First-principles data

Formula & System & Functional & Remark & Quadrupole coupling C_Q of ¹⁷O [MHz] & Field-gradient asymmetry η \\
\hline
InGaZnO$_4$ quenched into the amorphous state at 270 K ps⁻¹ & O atom (bonded to 2 In and 1 Zn; 3.68 Å from the defect) at interstitial H (charge +1; as a hydroxyl; nearest metals Ga at 2.4 Å, In at 2.6 Å, In at 2.8 Å, Zn at 2.9 Å and Ga at 3.1 Å) & r2SCAN & such values missed their lab check; a learned potential made the glass & 5.36 & 0.34 \\